aluminum nitride (AlN); PBE0; calculated min. direct gap: 6.35 eV [measured: band gap 6.02 eV]